Calculated properties

PBE predicts that SiGe in Pm (+0.8% uniaxial strain along [010]) (remark: doubtful: the gap is so narrow that the bands may be inverted) has a hole eff. mass (directional harmonic avg.) of 0.141 m₀.

r2SCAN gives trigonal CsScMo₂O₈ in P3̄m1 (remark: doubtful) a hole eff. mass (directional harmonic avg.) of 3.497 m₀.

rev-vdW-DF2 gives Mo4SSe7 in P3m1 a hole eff. mass (directional harmonic avg.) of 1.208 m₀.

LDA gives monoclinic MgZnCl₄ in P2/m a hole eff. mass (directional harmonic avg.) of 1.335 m₀.

PBE predicts that orthorhombic In₂SeS in Pmn2₁ ((001)-plane biaxial strain: -0.8%) has a hole eff. mass (directional harmonic avg.) of 0.624 m₀, an energy difference ΔE with respect to the unstrained lattice of 0.457 meV atom⁻¹ and a direction-averaged in-plane stress σ_ip (positive for tension) of -0.315 GPa.

PBEsol gives cubic Sr₂ZrSnO₆ in Fm3̄m (remark: doubtful) a hole eff. mass (directional harmonic avg.) of 1.206 m₀.

rev-vdW-DF2 predicts that tetragonal CdSn₃O₄ in P4mm has a hole eff. mass (directional harmonic avg.) of 0.944 m₀.

PBEsol gives TiNbNO3 in P21 (on the lattice of ZrNbNO3) (remark: doubtful) a hole eff. mass (directional harmonic avg.) of 1.270 m₀.

PBEsol predicts that trigonal Se in P3₁21 has a hole eff. mass (directional harmonic avg.) of 0.207 m₀, a G_Hill of 19.63 GPa, a Young's modulus E in the Hill approximation of 48.06 GPa, a stiffness matrix element C11 of 36.97 GPa and a stiffness matrix element C12 of 10.43 GPa. Experimentally, it has a hole mass of 1.4 m_e (trigonal, density-of-states), a shear modulus of 9 GPa, a Young's modulus of 24 GPa, a C11 of 18.6 GPa (trigonal, single crystal, 298 K) and a C12 of 7.1 GPa (hexagonal, single crystal, 300 K).

BLYP predicts that orthorhombic Pb₃HfTi₂O₉ in Cmmm (remark: doubtful) has a hole eff. mass (directional harmonic avg.) of 1.695 m₀.

PBEsol predicts that defect chalcopyrite HgIn₂Se₄ has a hole eff. mass (directional harmonic avg.) of 0.156 m₀.

PBEsol gives monoclinic RbKH₄N₂ in Pm (under uniaxial strain of +1.5% in the [100] direction, other dimensions fixed) (remark: doubtful) a hole eff. mass (directional harmonic avg.) of 1.502 m₀.

PBEsol predicts that zinc-blende CdS in F-43m has a hole eff. mass (directional harmonic avg.) of 0.271 m₀. In the lab, CdS (wurtzite, P63mc) shows a hole mass of 0.8 m_e.

r2SCAN gives Ga2AlN3 in P3m1 a hole eff. mass (directional harmonic avg.) of 0.630 m₀.

PBEsol predicts that orthorhombic PbSi₃C₄ in Pmm2 has a hole eff. mass (directional harmonic avg.) of 0.664 m₀, a G_Hill of 139.3 GPa, a Young's modulus E in the Hill approximation of 334.5 GPa, a ν (Hill average) of 0.201 and a longitudinal sound velocity v_l (polycrystalline) of 7.941 km s⁻¹.

r2SCAN predicts that tetragonal LuAgS₂ in I4₁/amd ((100)-plane biaxial strain: +1.6%) has a hole eff. mass (directional harmonic avg.) of 0.571 m₀, an energy difference ΔE with respect to the unstrained lattice of 3.077 meV atom⁻¹ and a direction-averaged in-plane stress σ_ip (positive for tension) of 1.533 GPa.

rev-vdW-DF2 gives rhombohedral SnZnTe₂ in R3m a hole eff. mass (directional harmonic avg.) of 0.284 m₀.

PBEsol predicts that RbNaMg2F6 in P4/mmm (remark: doubtful) has a hole eff. mass (directional harmonic avg.) of 3.485 m₀.

PBE+D3(BJ) predicts that calcite LuBO3 in R-3c has a hole eff. mass (directional harmonic avg.) of 1.323 m₀.

GFN1-xTB (tight binding) predicts that trigonal WMoS₃Se in P3m1 (remark: doubtful: it relaxed to a cell whose proportions differ from the given one's by over 8%) has a hole eff. mass (directional harmonic avg.) of 0.670 m₀.

r2SCAN predicts that tetragonal Na₄SnS₄ in P4̄2₁c (uniaxial strain ∥ [110]: -2%) has a hole eff. mass (directional harmonic avg.) of 1.075 m₀.

PBE+D3(BJ) gives monoclinic PbCd₃Se₂Te₂ in Cm a hole eff. mass (directional harmonic avg.) of 0.497 m₀.

PBE+D3(BJ) predicts that Al3AsSb2 in Imm2 has a hole eff. mass (directional harmonic avg.) of 0.204 m₀.

PW91 predicts that TlAlH4 in I4/mcm (+4.5% biaxial strain in the (001) plane, other dimensions held) (remark: doubtful: the gap is so narrow that the bands may be inverted) has a hole eff. mass (directional harmonic avg.) of 0.417 m₀.